Computed values

According to HSE06, a C–N defect pair (C_Si–N_Si) in Si (charge 0, spin 1/2, about C3v symmetry, nucleus: Si with 4 Si at 2.35 to 2.38 Å, 3.38 Å from the atom with the most spin, mean of 3 alike) (remark: sensitive to the k-mesh; rough, as it's sensitive to the k-mesh; the isotropic part lacks core polarization) has an isotropic hyperfine constant a(²⁹Si) of -35.0 MHz and an anisotropic ²⁹Si hyperfine constant b (A∥ = a + 2b) of -7.22 MHz.
According to r²SCAN on HSE06 geometries, a B–C defect pair (B_Si–C_N) in beta-N4Si3 (No. 176) (charge -1, spin 1/2, on the N site with 3 Si at a mean 1.73 Å, about Cs symmetry, nucleus: Si with 4 N at 1.71 to 1.75 Å, 4.1 Å from the atom with the most spin, mean of 2 alike) (remark: the isotropic part lacks core polarization) has an isotropic hyperfine constant a(²⁹Si) of -2.71 MHz and an anisotropic ²⁹Si hyperfine constant b (A∥ = a + 2b) of -0.47 MHz.
At the HSE06 level, a B–B defect pair (B_C–B_C) in 4H-CSi (4H polytype, charge -1, spin 1/2, on the quasi-cubic site of C and the quasi-cubic site of C, about Cs symmetry, nucleus: Si with 3 C at 1.89 to 1.90 Å and 1 B at 1.92 Å, 1.92 Å from the atom with the most spin, mean of 2 alike) (remark: the isotropic part lacks core polarization) shows an isotropic hyperfine constant a(²⁹Si) of 13.5 MHz and an anisotropic ²⁹Si hyperfine constant b (A∥ = a + 2b) of 0.43 MHz.
At the DD-PBE0 on HSE06 geometries level, an Al–F defect pair (Al_Si–F_i) in α-quartz O2Si (charge -1, spin 1/2, about C1 symmetry, nucleus: Si with 4 O at 1.59 to 1.62 Å, 3.14 Å from the atom with the most spin) (remark: the isotropic part lacks core polarization) shows an isotropic hyperfine constant a(²⁹Si) of 0.46 MHz and an anisotropic ²⁹Si hyperfine constant b (A∥ = a + 2b) of -0.48 MHz.